Within PBEsol, the band of the Si-N stretch of NH2 bonded to Si (2 modes per cell) at the reacting site after the step N-H* + Mo(NtBu)2(NMe2)2 → N-Mo(NtBu)2(NMe2)* + HNMe2 on (0001)-oriented β-Si3N4 with 6.0 NH2 and 6.0 NH surface species per nm² (simulation cell of 1.5 nm²) (remark: not checked against measurements; the product may have lower forms) is found to have an integrated IR absorption intensity per cell, polarised along the surface normal of 0.2 km/mol.
nitrogen-substituted HfO2 in the antipolar orthorhombic Pbca structure (3.12% of anion sites substituted, compensating vacancies on 1.56% of oxygen sites) (constrained to polar-phase (111) (ε_biaxial = 0%), own most stable orientation, Hf32O61N2 per cell) was studied in PBEsol (remark: not checked against measurements), where its ΔE vs. polar Pca21 film equals -13.5 meV per formula unit.
Within r2SCAN+rVV10, the etch reaction 1/2 Al2O3(s) + 3 HCl(g) + DME(g) → AlCl3(DME)(g) + 1.5 H2O(g) (DME = 1,2-dimethoxyethane) of Al2O3 bulk phase (space group R-3c) is found to have an overall reaction energy per atom removed of 0.07 eV.
the transition state of the gas-phase abstraction Ti(CH3)Cl3 + H → Ti(CH2)Cl3 + H2 (doublet path) was studied in ωB97X-D3(BJ), where its absolute frequency of the imaginary mode equals 1468 cm⁻¹, its Hirshfeld group charge Q of the atoms originating from the first reactant equals -0.03 e and its α minus β electron population on the first reactant's atoms equals 0.56.
Within HSE06, substitutional calcium on the titanium site (Ca_{Ti}) in cubic TiSrO3 (space group Pm-3m, cubic) (Δμ_i = 0 for all elements, relative to the elemental phases) (remark: a hybrid suits this metal reservoir poorly; not checked against measurements) is found to have a formation energy with the Fermi level at midgap of 4.87 eV, a q minimizing the formation energy E_f(q) at E_F = E_g/2 above the VBM of -2 e, an energy of formation for net charge 0 with the electron chemical potential at the VBM of 6.66 eV and an energy of formation for net charge -2 with the electron chemical potential at the VBM of 8.20 eV.
Within r2SCAN, an O atom (bonded to 2 In and 2 Ga; 3.94 Å from the defect) at an O vacancy (charge +2; the missing O was bonded to 1 In and 2 Ga; nearest metals In at 1.9 Å, Ga at 2.2 Å, Ga at 2.7 Å, Ga at 3.4 Å and Ga at 3.5 Å) in amorphous indium gallium zinc oxide with an atomic ratio of In:Ga:Zn = 3:2:1 (remark: such values missed their lab check; a learned potential made the glass; includes a lasting rearrangement of the glass) is found to have a ¹⁷O quadrupole coupling constant (C_Q) of 3.23 MHz and an EFG tensor asymmetry of 0.58.
the reaction SiH2Cl2* → SiHCl2* + H* on Si-terminated CoSi2(111) precovered with 3.6 CO per nm² (1.12 nm² cell) was studied in optB88-vdW//rev-vdW-DF2 (remark: the same calculation in rev-vdW-DF2 missed its lab check on clean surfaces' barriers; the clean surface's value is doubtful; it binds differently on the clean surface), where its change in transition-state energy from the clean surface, with both energies relative to the gas equals 0.38 eV.
Within HSE06 on r2SCAN+rVV10 geometries, ZrO2, polar orthorhombic phase (Pca21) ((101)-oriented film at -3% biaxial strain, lowest unconstrained polarization-switching path found for 32 formula units) (remark: not checked against measurements) is found to have a ΔE_sw (switching barrier) of 10.9 meV per formula unit.
Within LDA, Ruddlesden-Popper Sr4Ti3O10 with 1 Sr replaced by Ca per 2 formula units (P1, zero stress) (remark: not checked against measurements) is found to have a calculated electronic band gap of 1.9 eV.
Within HSE06 on r2SCAN geometries, an In atom (bonded to 5 O; 3.10 Å from the defect) at an O vacancy with one H 4.0 Å away (charge -1; as H on metal; the missing O was bonded to 4 In; the metals nearest to the vacant site are In at 1.7 Å, In at 1.9 Å, In at 2.0 Å, Zn at 3.7 Å and Ga at 3.8 Å) in amorphous In-Ga-Zn oxide (In:Ga:Zn = 4:1:1) (remark: such values missed their lab check, which had only other elements; a learned potential made the glass; metals trap two of the electrons, and in HSE06 such forms are almost never as stable as charge +1) is found to have a QCC C_Q for In-115 of 138 MHz.
Within PBEsol on HSE06 geometries, Cd on Ga's site in wurtzite GaN (space group P63mc) (charge 0, spin 1/2, about Cs symmetry, nucleus: Ga with 4 N at 1.93 to 1.94 Å, 1.94 Å from the atom with the most spin, mean of 2 alike) (remark: the isotropic part lacks core polarization) is found to have an isotropic hyperfine parameter a(⁶⁹Ga) of -46.1 MHz and an axial hyperfine coupling constant b of ⁶⁹Ga (with A∥ = a + 2b) of 1.88 MHz.
Within HSE06 ΔSCF, a Ge atom (bonded to 1 F at 1.73 Å, 2 O at 1.75 Å and 1 Ge at 2.43 Å; bonded to the added F; 0.9 Å into the amorphous GeO2 from the interface) at a Ge dangling bond (backed by two O and one Ge) with added F (charge 0; 1.7 Å into the amorphous GeO2 from the interface) in a stack of GeO2 on Ge(001) (model 2) (remark: atoms' shifts narrowly missed their lab check; one small model of the interface) is found to have a Ge 2p BE shift vs. the same atom without the defect of 0.43 eV.